First-principles data

At the r2SCAN meta-GGA level, AuSbO$_{2}$ (P2$_{1}$/m, no. 11) shows a transverse wave speed c$_{T}$ in a polycrystalline solid of 1.282 km/s and a Θ$_{D}$ (elastic) of 168.8 K.

According to PET-OMat-S (machine-learned potential), TaNb3AsP3 (Cm) has a transverse wave speed c$_{T}$ in a polycrystalline solid of 3.597 km/s and a Θ$_{D}$ (elastic) of 467.6 K.

At the MACE-MPA-0 (machine-learned potential) level, Zn$_{2}$SnSiAsP$_{3}$ (P1, no. 1) shows a transverse wave speed c$_{T}$ in a polycrystalline solid of 2.852 km/s and a Θ$_{D}$ (elastic) of 337.9 K.

According to HSE06 hybrid DFT, Cd$_{2}$Sb$_{2}$O$_{7}$ (C2/m, no. 12) has a transverse wave speed c$_{T}$ in a polycrystalline solid of 2.170 km/s and a Θ$_{D}$ (elastic) of 290.4 K.

At the SevenNet-l3i5 (machine-learned potential) level, Ba$_{2}$Co$_{3}$IrCu$_{2}$ (Pm, no. 6) shows a transverse wave speed c$_{T}$ in a polycrystalline solid of 1.765 km/s and a Θ$_{D}$ (elastic) of 215.8 K.

According to PET-OMAD-S (machine-learned potential), K4Li4SeSTe2 (I4mm, #107) has a transverse wave speed c$_{T}$ in a polycrystalline solid of 2.162 km/s and a Θ$_{D}$ (elastic) of 241.9 K.

At the optB88-vdW level, Ta$_{2}$PtPd (Cmmm, no. 65) shows a transverse wave speed c$_{T}$ in a polycrystalline solid of 2.374 km/s and a Θ$_{D}$ (elastic) of 311.7 K.

According to HSE06 hybrid DFT, Nb2WB6 (R-3m) has a transverse wave speed c$_{T}$ in a polycrystalline solid of 4.621 km/s and a Θ$_{D}$ (elastic) of 734.9 K.

At the HSEsol level, MoPd$_{2}$Ir (Cmcm, no. 63) shows a transverse wave speed c$_{T}$ in a polycrystalline solid of 2.612 km/s and a Θ$_{D}$ (elastic) of 360.8 K.

At the DFT (PBEsol) level, MgCdZn4Se6 (Pmm2) shows a transverse wave speed c$_{T}$ in a polycrystalline solid of 2.119 km/s and a Θ$_{D}$ (elastic) of 245.8 K.

According to DFT (PBEsol), B$_{3}$P$_{2}$Sb (Imm2, no. 44) has a transverse wave speed c$_{T}$ in a polycrystalline solid of 5.366 km/s and a Θ$_{D}$ (elastic) of 739.5 K.

According to PET-OMAD-S (machine-learned potential), Sr$_{2}$La$_{2}$Ag$_{2}$Se$_{5}$S (C2/m, no. 12) has a transverse wave speed c$_{T}$ in a polycrystalline solid of 1.750 km/s and a Θ$_{D}$ (elastic) of 194.7 K.

According to DFT (PBEsol), CoPd$_{5}$ (P$\bar{6}$2m, no. 189) has a transverse wave speed c$_{T}$ in a polycrystalline solid of 2.254 km/s and a Θ$_{D}$ (elastic) of 313.3 K.

According to DFT (PBEsol), BeHgS$_{2}$ (R3m, no. 160) has a transverse wave speed c$_{T}$ in a polycrystalline solid of 2.207 km/s and a Θ$_{D}$ (elastic) of 274.4 K.

According to r2SCAN meta-GGA, CSi$_{5}$ (Imm2, no. 44) has a transverse wave speed c$_{T}$ in a polycrystalline solid of 5.851 km/s and a Θ$_{D}$ (elastic) of 758.5 K.

According to PET-MAD-S 1.6 (machine-learned potential), ordered Ta$_{1.5}$Nb$_{2.5}$Pt (Amm2, no. 38) has a transverse wave speed c$_{T}$ in a polycrystalline solid of 2.008 km/s and a Θ$_{D}$ (elastic) of 259.0 K.

According to PET-OMat-S (machine-learned potential), NbV$_{3}$Fe$_{4}$Sb$_{4}$ (P$\bar{4}$3m, no. 215) has a transverse wave speed c$_{T}$ in a polycrystalline solid of 2.832 km/s and a Θ$_{D}$ (elastic) of 369.0 K.

According to DFT (PBEsol), Li$_{4}$Si$_{2}$SeS$_{5}$ (P1, no. 1) has a transverse wave speed c$_{T}$ in a polycrystalline solid of 2.597 km/s and a Θ$_{D}$ (elastic) of 320.1 K.